DFT results

hybrid DFT (HSE06) predicts that the SmRh<sub>2</sub>Ge<sub>2</sub> (1 0 0) surface [I4/mmm] (slab thickness = 4.1 Å) has an E<sub>vac</sub> − E<sub>F</sub> of 4.2 eV.
DFT (r2SCAN) predicts that the Mo<sub>2</sub>Ru<sub>3</sub>Ni (11-20) surface [P-6m2] (slab thickness = 5.4 Å) (remark: doubtful) has an E<sub>vac</sub> − E<sub>F</sub> of 4.2 eV.
rev-vdW-DF2 gives the SrAuZnSi<sub>2</sub> (1 0 0) surface [I-4m2] (slab thickness = 4.3 Å) an E<sub>vac</sub> − E<sub>F</sub> of 3.8 eV.
MS0 predicts that the Sr<sub>3</sub>Zn<sub>3</sub>Ga (1 1 0) surface [P-1] (slab thickness = 8.4 Å) has an E<sub>vac</sub> − E<sub>F</sub> of 2.4 eV.
DFT (PBEsol) predicts that the Ti<sub>5</sub>RuFe<sub>4</sub> (1 1 0) surface [P4/mmm] (slab thickness = 8.3 Å) has an E<sub>vac</sub> − E<sub>F</sub> of 4.6 eV.
rVV10 gives the Ti<sub>6</sub>CN<sub>3</sub> (1 0 0) surface [P2<sub>1</sub>/m] (slab thickness = 8.0 Å) an E<sub>vac</sub> − E<sub>F</sub> of 3.6 eV.
hybrid DFT (HSE06) predicts that the PdAuAg (1 0 0) surface [C2] (slab thickness = 9.2 Å) has an E<sub>vac</sub> − E<sub>F</sub> of 4.8 eV.
rev-vdW-DF2 gives the (11-20) surface of CaAu2Al [R-3m] (4.5 Å film) an E<sub>vac</sub> − E<sub>F</sub> of 3.4 eV.
hybrid DFT (HSE06) gives the SrPtAuSn<sub>2</sub> (1 0 0) surface [P4/nmm] (slab thickness = 4.7 Å) an E<sub>vac</sub> − E<sub>F</sub> of 3.6 eV.
hybrid DFT (HSE06) gives a (110) film of TiNbO4 (about 7 Å thick ({100} on the underlying tetragonal axes), with Se for the outermost O) an E<sub>vac</sub> − E<sub>F</sub> of 5.2 eV.
hybrid DFT (HSE06) gives the (100) surface of In3Ga2Sn2 [C2/m] (15.3 Å film) (remark: doubtful) an E<sub>vac</sub> − E<sub>F</sub> of 4.0 eV.
hybrid DFT (HSE06) gives the HfZrCoSi<sub>2</sub> (0 1 0) surface [C2/m] (slab thickness = 7.7 Å) an E<sub>vac</sub> − E<sub>F</sub> of 4.3 eV.